a free-standing (101) slab of tetragonal (P42/nmc) HfO₂ with 4 cation layers (Miller indices referred to a 3.6 × 3.6 × 5.2 Å cell, clean surface) was studied in r²SCAN+rVV10 (remark: not checked against measurements), where its surface energy (mean of both faces) equals 1.55 J/m², its energy relative to the bulk monoclinic (P21/c) phase equals 669.2 meV per cation, its energy of the crystal that it was cut from relative to the bulk monoclinic (P21/c) phase equals 127.8 meV per cation and its magnitude of the difference between its faces' vacuum levels equals 0.00 eV.
a substrate-free ZrO₂ film with a thickness of 8 cation layers, cut parallel to the (101) plane of the polar Pca21 crystal (polar axis [001], adsorbates: Cl⁻ (positive face) and H⁺ (negative face), 1 each per 37 Å²) was studied in one-shot HSE06 on r²SCAN+rVV10 orbitals and geometries (remark: not checked against measurements), where its surface energy (mean of both faces, relative to the crystal and free HCl at 0 K) equals 1.05 J/m², its energy relative to the bulk monoclinic (P21/c) phase and free HCl at 0 K equals 365.2 meV per cation, its energy of the crystal that it was cut from relative to the bulk monoclinic (P21/c) phase equals 62.4 meV per cation and its energy change from the bare film (per pair of charges put on the faces, taking up HCl, negative if favorable) equals -3.394 eV.